Calculated properties

Crystal & System & Method & E_vac − E_CBM [eV] \\
\hline
(100)-oriented layered perovskite NaLaTiO4 surface & 5.6 Å thin film & AM05 & 1.88 \\